Calculated properties

When Mn5Ge2 (Ibam) is calculated with r²SCAN, the density is 6.84 g/cm³, the energy above competing phases is -2 meV/atom, the cohesive energy is 3.58 eV/atom and the states at Fermi level is 0.62 per eV per atom.